amorphous In-Ga mixed oxide with a molar In-to-Ga ratio of 2:1, In atom (bonded to 6 O; 3.01 Å from the defect) at an O vacancy with one H 4.3 Å away (charge -1; as H on metal; the missing O was bonded to 2 In and 1 Ga; the metals nearest to the vacant site are In at 1.8 Å, In at 2.0 Å, In at 2.2 Å, In at 2.3 Å and In at 3.8 Å) / r²SCAN (remark: such values missed their lab check, which had only other elements; a learned potential made the glass; it may ionize in a larger cell; metals trap two of the electrons, and in HSE06 such forms are almost never as stable as charge +1) / ¹¹⁵In quadrupole coupling C_Q (eQV_zz/h) -238 MHz / electric-field-gradient (EFG) asymmetry η 0.67